Calculated properties

CoNiSi2 [P4/mmm], (110) surface, 9.8 Å film
functional: DFT-PBE
calculated Eg: 0.00 eV

Cs2PbGeCl6 [Fm-3m]
functional: hybrid DFT (HSE06)
calculated Eg: 1.92 eV

rock-salt NbN
functional: DFT-PBE
calculated Eg: 0.00 eV
measured: band gap = 0 eV (δ, cubic, a metal, no gap)

ordered Cd₀.₅Zn₀.₅GeO₃ [R3, rhombohedral]
functional: SCAN
calculated Eg: 2.49 eV

SnGeSeO₃, two-dimensional crystal
functional: PW91
calculated Eg: 2.02 eV

full-Heusler Co₂FeSi(110) slab, film 6.0 angstroms in thickness
functional: DFT (LDA)
calculated Eg: 0.00 eV

La₂SOTe [I-4m2, tetragonal]
functional: HSE06+D3(BJ)
calculated Eg: 2.44 eV

Sn₈Ge₄Pb₃Si [P3m1, trigonal]
functional: DFT (r2SCAN)
calculated Eg: 0.00 eV

Hf₂Si, (101) slab, thickness ~10 Å, Ga replacing the outermost Si atoms
functional: DFT-PBE
calculated Eg: 0.00 eV

ordered CaHf₀.₂₅Zr₀.₇₅S₃ [Pm, monoclinic]
functional: HSE06@PBE
calculated Eg: 1.49 eV

MgZnSe2 [P3m1], (11-20) surface, 8.3 Å film
functional: DFT-PBE
calculated Eg: 2.28 eV

Mo2Te3S [Cm]
functional: r²SCAN+rVV10
calculated Eg: 0.73 eV